Computed values

An O atom (bonded to 1 In and 2 Ga; 3.47 Å from the defect) at interstitial H (charge +1; as a hydroxyl; nearest metals Ga at 2.6 Å, In at 2.8 Å, Ga at 2.9 Å, Zn at 3.0 Å and Zn at 3.4 Å) in amorphous InGaZnO4 of low density (4.75 g/cm³) was studied in LAK on r²SCAN geometries (remark: such values missed their lab check; a learned potential made the glass), where its ¹⁷O quadrupole coupling C_Q (eQV_zz/h) equals 5.21 MHz.
Within HSE06 on r²SCAN geometries, an In atom (bonded to 6 O; 3.42 Å from the defect) at an O vacancy holding two H (charge 0; as two H on metals; the missing O was bonded to 3 In and 1 Zn; nearest metals In at 2.1 Å, Zn at 2.3 Å, In at 2.5 Å, In at 2.6 Å and Zn at 3.4 Å) in amorphous indium gallium zinc oxide with an atomic ratio of In:Ga:Zn = 1:1:2 (remark: such values missed their lab check, which had only other elements; a learned potential made the glass; includes a lasting rearrangement of the glass) is found to have a C_Q (e²qQ/h) of ¹¹⁵In of 181 MHz.
Within r²SCAN+rVV10//rev-vdW-DF2, the reaction HCO* → CH* + O* on Mo(110) (remark: the same calculation in rev-vdW-DF2 missed its lab check) is found to have a forward barrier Ea,fwd, referenced to the adsorbed reactant of 0.29 eV.
Within transition-state theory on rev-vdW-DF2//r²SCAN+rVV10, the reaction O-H* + MoOCl4 → O-MoCl4(OH)* on α-cristobalite SiO2(101) with 4.9 single silanols per nm² (1.63 nm² cell, gas at 10 Pa) (remark: this method missed its lab check on sticking probabilities; a higher saddle may lie on the way; with estimated vibrations) is found to have a log10 of the rate constant from the adsorbed state in s⁻¹ at 250 °C of 8.6.
One impact of a neutral 5 eV H atom on bare silicon (100) with p(2×2) dimer buckling (normal incidence, aimed 0.1 Å from the topmost Si atom, impact parameters 0.10 Å to top-layer Si and 1.82 Å to Si lying 1.4 Å below the top, slab temperature 0 K, depth measured from the topmost host atom (negative above it)) was studied in r²SCAN molecular dynamics (remark: one trajectory, not a mean), where its instantaneous penetration depth of the projectile at 0.3 fs equals -3.06 angstrom, its instantaneous penetration depth of the projectile at 2.3 fs equals -2.43 angstrom, its instantaneous penetration depth of the projectile at 4.1 fs equals -1.79 angstrom, its instantaneous penetration depth of the projectile at 5.8 fs equals -1.16 angstrom, its instantaneous penetration depth of the projectile at 6.9 fs equals -0.90 angstrom and its instantaneous penetration depth of the projectile at 8.7 fs equals -1.29 angstrom.
HNMe2 adsorbed on bare rutile TiO2(110) (intact molecule, surface coverage 0.87 nm^-2) was studied in r²SCAN+rVV10, where its d_min(N_ads-Ti_surf) equals 2.25 angstrom, its shortest H···O hydrogen-bond distance (adsorbate N-H donor) equals 2.08 angstrom, its maximum adsorption-induced C–N bond length change equals 0.022 angstrom and its maximum adsorption-induced N–H bond length change equals 0.013 angstrom.
Within HSE06 on r²SCAN geometries, an O atom (bonded to 3 Ga and 1 Zn; to 3 Ga without the defect; 2.80 Å from the defect) at interstitial H (charge -1; as H on metal; nearest metals Ga at 1.6 Å, Zn at 1.8 Å, Zn at 2.8 Å, Ga at 2.9 Å and Ga at 2.9 Å) in amorphous oxide of Ga and Zn in the atomic ratio 1:2 (remark: such values missed their lab check; a learned potential made the glass; usually not the lowest form at this charge) is found to have a ¹⁷O quadrupole coupling C_Q (eQV_zz/h) of 2.85 MHz.
A C atom (in CHF; bonded to H and F, and to 2 Ru of the surface) of reacted CF (turned into CHF (with H from the slab, on Ru)) on (0001) surface of ruthenium with every fcc hollow occupied by one hydrogen atom (θ = 0.99 nm⁻²) was studied in r²SCAN ΔSCF on r²SCAN+rVV10 geometries (remark: not checked against measurements; other products may be lower), where its work-function-corrected C 1s binding energy shift vs. C with 4 bonded H neighbours in CH4 vapour (Φ of the adsorbate-free surface added) equals -1.14 eV, its initial-state component of the C 1s XPS chemical shift with respect to C coordinated by 4 H in gaseous CH4, after addition of the adsorbate-free substrate's work function equals 3.59 eV and its screening contribution to the C 1s binding energy shift with respect to C bound to 4 H in gaseous CH4, with the work function of the adsorbate-free surface added equals -4.73 eV.
Pt(MeCp)Me3 adsorbed on hydroxylated monoclinic HfO2(-111), with 2.3 terminal OH, 2.3 bridging OH and 2.3 H2O per nm² (intact molecule, surface coverage 0.76 nm^-2) was studied in r²SCAN+rVV10, where its substrate deformation energy E_def,sub equals 0.07 eV, its adsorbate preparation energy equals 0.05 eV, its interaction energy of the deformed adsorbate and surface equals -0.94 eV and its nonlocal dispersion contribution to the adsorption energy equals -0.56 eV.
The reaction O-H* + MoO2Br2 → O-MoO2Br* + HBr at a full inhibitor layer of aniline (bound by aniline + OH* → C6H6N* + H2O; 4.5 per nm²) on amorphous Al2O3 with 7.2 OH/nm² (lateral cell area 1.11 nm², under 10 Pa of gas) was studied in transition-state theory on optB88-vdW//r²SCAN+rVV10 (remark: not checked against measurements; from a constrained structure, not a true saddle; one patch of a glass that a learned potential made; the slab has a lower form; the top may be a constrained point on the way into the layer; with estimated vibrations), where its log10 of the rate constant from the adsorbed state in s⁻¹ at 400 °C equals -0.8.
The reaction SiCl3* → SiCl2* + Cl* (decomposition of an adsorbed fragment; the group's Cl moves to a surface Si atom that is two bonds from its site, and its Si atom bonds to a surface Ge atom that is two bonds from its site) at the two atoms of one dimer (Si-SiCl3 and Si-Cl) on otherwise clean Si0.5Ge0.5(001)-(2×1) strained to the Si lattice constant (−2.0%) (2.36 nm² simulation cell) was studied in r²SCAN+rVV10 (remark: not checked against measurements; a state with two lone dangling bonds may have a lower, spin-polarized form; one random arrangement of the alloy; the reference surface relaxed to a lower form), where its reaction energy ΔE equals -0.16 eV.
Within PBEsol, zinc blende GaN with Lu on 25% of the cation sites (stress-free, one quasi-random Ga36Lu12N48 cell) (remark: not checked against measurements) is found to have a relative energy (wurtzite phase = 0) of 57.2 meV per formula unit.